Simulation summary

HfRhPd2 (space group P4/mmm) by r2SCAN => mean Bader basin volume V_Bader of Hf 12.2 Å3, mean Bader basin volume V_Bader of Rh 16.9 Å3, mean Bader basin volume V_Bader of Pd 16.4 Å3
K3Cr(OH)6 (space group R-3c) by r²SCAN+U => mean Bader basin volume V_Bader of K 19.0 Å3, mean Bader basin volume V_Bader of Cr 7.9 Å3, mean Bader basin volume V_Bader of O 16.2 Å3, mean Bader basin volume V_Bader of H 3.2 Å3
SrCaCuZn (space group R3m) by r²SCAN+rVV10 => mean Bader basin volume V_Bader of Sr 29.8 Å3, mean Bader basin volume V_Bader of Ca 30.2 Å3, mean Bader basin volume V_Bader of Cu 28.9 Å3, mean Bader basin volume V_Bader of Zn 29.9 Å3
NiCrN2 (space group I-42d) by r2SCAN => mean Bader basin volume V_Bader of Ni 10.1 Å3, mean Bader basin volume V_Bader of Cr 8.2 Å3, mean Bader basin volume V_Bader of N 11.4 Å3
BaPtIn (space group C2/m) by r2SCAN => mean Bader basin volume V_Bader of Ba 28.5 Å3, mean Bader basin volume V_Bader of Pt 28.7 Å3, mean Bader basin volume V_Bader of In 30.6 Å3
Sc2Mn3Co (space group C2/m) by r2SCAN => mean Bader basin volume V_Bader of Sc 11.5 Å3, mean Bader basin volume V_Bader of Mn 17.0 Å3, mean Bader basin volume V_Bader of Co 18.6 Å3
K3Na4Hg4 (space group Immm) by r2SCAN => mean Bader basin volume V_Bader of K 26.5 Å3, mean Bader basin volume V_Bader of Na 13.8 Å3, mean Bader basin volume V_Bader of Hg 62.1 Å3
MnTaTe4 (space group P-3m1) by r²SCAN+rVV10 => mean Bader basin volume V_Bader of Mn 11.9 Å3, mean Bader basin volume V_Bader of Ta 15.9 Å3, mean Bader basin volume V_Bader of Te 34.0 Å3
MgNi6Al8 (space group R-3) by r2SCAN => mean Bader basin volume V_Bader of Mg 5.3 Å3, mean Bader basin volume V_Bader of Ni 23.0 Å3, mean Bader basin volume V_Bader of Al 7.9 Å3
Fr2PbPoSe (space group P21/m) by r²SCAN+rVV10 => mean Bader basin volume V_Bader of Fr 46.7 Å3, mean Bader basin volume V_Bader of Pb 32.7 Å3, mean Bader basin volume V_Bader of Po 59.0 Å3, mean Bader basin volume V_Bader of Se 44.7 Å3
Mn2FeZnC (space group P4/mmm) by r2SCAN => mean Bader basin volume V_Bader of Mn 11.3 Å3, mean Bader basin volume V_Bader of Fe 11.8 Å3, mean Bader basin volume V_Bader of Zn 15.3 Å3, mean Bader basin volume V_Bader of C 10.0 Å3
TaPdAl (space group I4mm) by r2SCAN => mean Bader basin volume V_Bader of Ta 17.9 Å3, mean Bader basin volume V_Bader of Pd 19.9 Å3, mean Bader basin volume V_Bader of Al 8.5 Å3
Rb2PdI2Br4 (space group I4/mmm) by r²SCAN+rVV10 => mean Bader basin volume V_Bader of Rb 30.0 Å3, mean Bader basin volume V_Bader of Pd 16.2 Å3, mean Bader basin volume V_Bader of I 40.5 Å3, mean Bader basin volume V_Bader of Br 35.8 Å3
ThRuHg (space group Cmcm) by r2SCAN => mean Bader basin volume V_Bader of Th 22.1 Å3, mean Bader basin volume V_Bader of Ru 20.3 Å3, mean Bader basin volume V_Bader of Hg 25.3 Å3
CeSb (space group P4/mmm) by r²SCAN+rVV10 => mean Bader basin volume V_Bader of Ce 23.1 Å3, mean Bader basin volume V_Bader of Sb 34.5 Å3
chalcopyrite ZnSnP2 (space group I-42d) by r2SCAN => mean Bader basin volume V_Bader of Zn 14.8 Å3, mean Bader basin volume V_Bader of Sn 21.9 Å3, mean Bader basin volume V_Bader of P 26.9 Å3
RbCaZnF6 (space group Imma) by r2SCAN => mean Bader basin volume V_Bader of Rb 25.6 Å3, mean Bader basin volume V_Bader of Ca 11.9 Å3, mean Bader basin volume V_Bader of Zn 7.4 Å3, mean Bader basin volume V_Bader of F 15.2 Å3
CuTa2O6 (space group P-1) by r²SCAN+U => mean Bader basin volume V_Bader of Cu 10.6 Å3, mean Bader basin volume V_Bader of Ta 9.6 Å3, mean Bader basin volume V_Bader of O 13.7 Å3
VWCr (space group I4mm) by r2SCAN => mean Bader basin volume V_Bader of V 10.5 Å3, mean Bader basin volume V_Bader of W 17.9 Å3, mean Bader basin volume V_Bader of Cr 12.0 Å3
Pd2CuAg (space group R-3m) by r2SCAN => mean Bader basin volume V_Bader of Pd 15.8 Å3, mean Bader basin volume V_Bader of Cu 11.7 Å3, mean Bader basin volume V_Bader of Ag 15.3 Å3
ordered Sr0.5Ca0.5Y2S4 (space group R3m) by r²SCAN+rVV10 => mean Bader basin volume V_Bader of Sr 18.0 Å3, mean Bader basin volume V_Bader of Ca 15.8 Å3, mean Bader basin volume V_Bader of Y 15.5 Å3, mean Bader basin volume V_Bader of S 35.9 Å3
Zr10Bi3Sb3 (space group P-62m) by r2SCAN => mean Bader basin volume V_Bader of Zr 18.6 Å3, mean Bader basin volume V_Bader of Bi 30.9 Å3, mean Bader basin volume V_Bader of Sb 30.9 Å3
Ni2PtTe6 (space group C2/m) by r²SCAN+rVV10 => mean Bader basin volume V_Bader of Ni 12.7 Å3, mean Bader basin volume V_Bader of Pt 20.7 Å3, mean Bader basin volume V_Bader of Te 27.5 Å3
Y3Sc5 (space group Pmm2) by r2SCAN => mean Bader basin volume V_Bader of Y 28.6 Å3, mean Bader basin volume V_Bader of Sc 27.2 Å3
Gd(OH)2Br (space group P21/m) by r²SCAN+rVV10 => mean Bader basin volume V_Bader of Gd 14.7 Å3, mean Bader basin volume V_Bader of O 13.2 Å3, mean Bader basin volume V_Bader of H 2.2 Å3, mean Bader basin volume V_Bader of Br 30.4 Å3
BaY2Pt9 (space group R-3m) by r2SCAN => mean Bader basin volume V_Bader of Ba 21.7 Å3, mean Bader basin volume V_Bader of Y 14.6 Å3, mean Bader basin volume V_Bader of Pt 19.6 Å3
La4NTeSe2 (space group Cmcm) by r²SCAN+rVV10 => mean Bader basin volume V_Bader of La 24.7 Å3, mean Bader basin volume V_Bader of N 16.5 Å3, mean Bader basin volume V_Bader of Te 45.8 Å3, mean Bader basin volume V_Bader of Se 33.3 Å3
C11H11NO6 (space group P-1) by r²SCAN+rVV10 => mean Bader basin volume V_Bader of C 8.2 Å3, mean Bader basin volume V_Bader of H 4.5 Å3, mean Bader basin volume V_Bader of O 17.1 Å3, mean Bader basin volume V_Bader of N 13.3 Å3
V4Mn3Rh (space group P4/mmm) by r2SCAN => mean Bader basin volume V_Bader of V 11.2 Å3, mean Bader basin volume V_Bader of Mn 14.6 Å3, mean Bader basin volume V_Bader of Rh 19.8 Å3
La3Ru2Sn3 (space group C2/m) by r2SCAN => mean Bader basin volume V_Bader of La 23.8 Å3, mean Bader basin volume V_Bader of Ru 22.3 Å3, mean Bader basin volume V_Bader of Sn 30.9 Å3
AuBi (space group Fm-3m) by r²SCAN+rVV10 => mean Bader basin volume V_Bader of Au 25.4 Å3, mean Bader basin volume V_Bader of Bi 24.6 Å3
C11H12O5N2 (space group P1) by r²SCAN+rVV10 => mean Bader basin volume V_Bader of C 9.2 Å3, mean Bader basin volume V_Bader of H 5.9 Å3, mean Bader basin volume V_Bader of O 15.8 Å3, mean Bader basin volume V_Bader of N 9.9 Å3